initially bare Mo(110), then modified (added H: 1.2 per nm²), recoil ejection of Mo from the surface, kick along the outward normal to the Mo atom, which has 10 Mo-Mo and 1 Mo-H bonds to the surface and lies 1.11 Å below the highest atom, 0.84 nm² cell at 0 K, one trajectory after a recoil of 7.981 eV by r²SCAN molecular dynamics => local moment μ_Mo (within atomic spheres, t = 137.19 fs) 4.45 μ_B, local moment μ_Mo (within atomic spheres, t = 174.59 fs) 4.52 μ_B, local moment μ_Mo (within atomic spheres, t = 220.79 fs) 4.55 μ_B
bulk BAs (F-43m) in which O substitutes for 6.25% of the As (N_O = 2.3×10²¹ cm⁻³), periodic array of neutral dopants, at the undoped r2SCAN lattice, site symmetry mm2, no spin-orbit coupling by r2SCAN (remark: not checked against measurements; the valence band edge is ill-defined) => shift on doping of the fourth-lowest level into which the valence band edge splits (majority spin) 0.988 eV, spectral weight of the fourth-lowest level into which the valence band edge splits (majority spin) 16 %
gaseous Htriaz, name: 1,3-diisopropyltriazene by binary-encounter-Bethe (BEB) theory on G0W0 levels//ωB97X-D3(BJ) (remark: not checked against measurements) => Maxwellian electron-impact ionization rate coefficient at Te = 2 eV 5.5e-16 m³/s, Maxwellian electron-impact ionization rate coefficient at Te = 3 eV 4.4e-15 m³/s, Maxwellian electron-impact ionization rate coefficient at Te = 5 eV 2.9e-14 m³/s, Maxwellian electron-impact ionization rate coefficient at Te = 10 eV 1.6e-13 m³/s
ordered Hf0.5Zr0.5O2 (P2_1), Ag_Hf, an ordered alloy, with the pure elements as reservoirs by r²SCAN with HSE06 band edges (remark: not checked against measurements) => defect formation enthalpy with the Fermi energy at midgap 10.66 eV, equilibrium charge state for a mid-gap Fermi level -2 e
amorphous Si3N4 with 4.3 NH2 and 4.3 NH per nm², etch step (*N)2SiF2 + HF(g) + HF(g) → (*N)SiF3 + *NH + HF(g) (HF breaking the Si-N back bond, with a second HF as the proton's relay; once the site has reacted with 1 HF), at the Si that starts bonded to F at 1.59, F at 1.61, N at 1.73 and N at 1.75 Å, whose 1.73 Å bond breaks, 1.16 nm² cell by transition-state theory on rev-vdW-DF2//r²SCAN+rVV10 (remark: r2SCAN+rVV10 missed its lab check on barriers; a higher saddle may lie on the way; a proton is already shared or passed in the adsorbed state; its edge-sharing tetrahedra may be unusually reactive; one patch of a glass that a learned potential made; one site of one small amorphous model; the surface is metastable, as it has a lower form) => common logarithm of the rate coefficient in s⁻¹ for crossing the barrier from the adsorbed state at 25 °C -12.8, common logarithm of the rate coefficient in s⁻¹ for crossing the barrier from the adsorbed state at 250 °C -1.9, common logarithm of the rate coefficient in s⁻¹ for crossing the barrier from the adsorbed state at 600 °C 3.9
NbSi2 (P6222), Au migration by the interstitial mechanism by optB86b-vdW on r²SCAN geometries (remark: not checked against measurements) => barrier to long-range 3D migration 1.05 eV, solution energy at the highest saddle point, relative to bulk Au 4.99 eV
MgF2(110) facet, ligand transfer F* + AlCl2(CH3) → Cl* + AlFCl(CH3), which hands Cl to a top Mg atom (originally bonded to 5 F), 1.58 nm² cell by rev-vdW-DF2//r²SCAN+rVV10 (remark: not checked against measurements; the ligand ends on another atom) => reaction energy from the most strongly bound state found to the separated products 2.19 eV
aqueous cleavage of the Si-C bond of Si(OH)-CH2 at a corner of the cage Si4(CH2)6, whose other corners bear H (a cluster model of SiC) by water, 3 further explicit waters, in pure water, dissociative path by PBE0-D3(BJ)/SMD//B3LYP-D4 (remark: this method missed its lab check; the change with temperature is unreliable) => log₁₀(k_TST/s⁻¹) per bond (pure H₂O, 80 °C) -17.4, log₁₀(k_TST/s⁻¹) per bond (pure H₂O, 160 °C) -13.5
bulk PbF2 crystal (Fm-3m), etch reaction PbF2(s) + 2 C2H6(g) → Pb(C2H5)2(g) + 2 HF(g) by ωB97M-V//r²SCAN+rVV10 (remark: only r2SCAN+rVV10 has a lab check's verdict) => overall reaction energy per removed atom 5.56 eV
Hf(NH2)(HF)F(ads) → Hf(NH2)F(ads) + HF(ads) on mixed-terminated (Hf/N) HfN(100) by harmonic transition-state theory on r²SCAN+rVV10//rev-vdW-DF2 (remark: the same calculation in rev-vdW-DF2 missed its lab check on barriers; freeing the products takes more than this barrier; a reactant or product has no intact minimum) => 200 °C forward rate constant, log10(k/s⁻¹) 9.2, 300 °C forward rate constant, log10(k/s⁻¹) 9.8, 400 °C forward rate constant, log10(k/s⁻¹) 10.3
In-Ga-Zn oxide (amorphous, 2:1:3 metal atomic ratio), O atom (bonded to 1 In, 1 Ga and 1 Zn at 1.84 to 2.09 Å), defect-free, quenched sample 6 by HSE06 on r²SCAN geometries (remark: such values missed their lab check; a learned potential made the glass) => ¹⁷O quadrupole coupling constant (C_Q) 4.56 MHz
wurtzite Al0.67Sc0.33N(0001) film sandwiched between two Mo(110) electrodes under short-circuit boundary conditions, 8 cation planes thick, ordered alloy with zigzag chains of the rarer cation, bcc Mo strained to fit the film, abrupt single-domain model, with 1/3 N removed and 1/3 O added for each outermost cation at its top interface, polarized toward the top interface by RPBE on r²SCAN+rVV10 geometries (remark: the same calculation in HSE06 missed its lab check) => φBn at the interface where P points from the electrode into the film 0.87 eV, electron Schottky barrier height with polarization pointing toward the interface 0.74 eV, hole barrier Φh at the interface with negative bound polarization charge 2.06 eV, EF − EV at the interface that the polarisation points towards 2.19 eV